Simulation summary

DD-RSH-CAM predicts that C_O in tetragonal erbium phosphate (remark: further charges may be stable; 4f levels left out) has a transition level (2+/4+) above Ev of 2.98 eV, a transition level (2+/4+) below Ec of 7.13 eV, a double donor level (1+/2+) above Ev of 3.24 eV, a double donor level (1+/2+) below Ec of 6.88 eV, a donor level (0/1+) above Ev of 3.74 eV and a donor level (0/1+) below Ec of 6.37 eV.

PBE0 gives Sc on Hf's site next to Sr on Hf's site in monoclinic HfO2 (space group P21/c) (remark: the host may rearrange around Sc_Hf–Sr_Hf(-1)) a transition level (3−/1−) above Ev of 2.07 eV.